Calculated properties

HSE06+D3 gives Fe$_2$Sr$_3$O$_5$ (Immm, No. 71) a calculated electronic band gap of 2.07 eV.

DD-r2SCANH with spin-orbit coupling gives AgCs$_2$ICl$_6$ (I4/mmm, No. 139) a calculated electronic band gap of 1.26 eV.